Calculated properties

Crystal	Symmetry	Case	Theory	Remark	Highest-frequency Γ mode without LO–TO splitting [1/cm]
copper tungsten sulfide Cu2WS4	-	2D form, uniaxially strained in-plane by +1%, normal to a shortest lattice vector	PET-OMat-S (machine-learned potential)	without LO-TO splitting	442
rhombohedral GeSc2Se2Te2	R3m, rhombohedral	-	PET-MAD-S 1.6 (machine-learned potential)	without LO-TO splitting	259
SnZnO2	R3m	-	GGA-PBE	without LO-TO splitting	486
cubic Sr4GeBr4	P-43m, cubic	lattice fixed to that of Ca4GeBr4	PET-OMat-S (machine-learned potential)	without LO-TO splitting	194
hexagonal sodium mercury phosphide NaHgP	P63mc, hexagonal	-	r²SCAN	without LO-TO splitting	219
rocksalt LaAs	-	-3% biaxial (001) strain at constant perpendicular cell length	MACE-MPA-0 (machine-learned potential)	without LO-TO splitting	157
hexagonal RbSr2AsI2	P-6m2, hexagonal	-	PET-OMAD-S (machine-learned potential)	without LO-TO splitting	180
trigonal gallium aluminum nitride GaAl2N3	P3m1, trigonal	-	GGA-PBEsol	without LO-TO splitting	823
Cu2Co2N	P4/mmm	-	PET-OMat-S (machine-learned potential)	without LO-TO splitting	652
tetragonal yttrium scandium indium nitride YSc2InN4	I4/mmm, tetragonal	strained +4.5% in shear between [110] and [001]	GGA-PBEsol	without LO-TO splitting	537
rhombohedral Zn5S2SeTe2	R3m, rhombohedral	-	MACE-MPA-0 (machine-learned potential)	without LO-TO splitting	291
trigonal magnesium zinc oxide MgZnO2	P3m1, trigonal	-	PET-OMat-S+D3(BJ) (machine-learned potential)	without LO-TO splitting	536
trigonal cadmium zinc oxide CdZnO2	P3m1, trigonal	+2.25% biaxial (0001) strain at constant perpendicular cell length	LDA	without LO-TO splitting	541
tetragonal gallium aluminum antimonide GaAl2Sb3	I-4m2, tetragonal	+1% [001] uniaxial strain	GGA-PBEsol	without LO-TO splitting	334
tungsten telluride WTe2	-	2D form	GGA-PBEsol	without LO-TO splitting	249
hexagonal titanium indium carbide Ti2InC	P63/mmc, hexagonal	at 12 GPa	GGA-PBEsol	without LO-TO splitting	699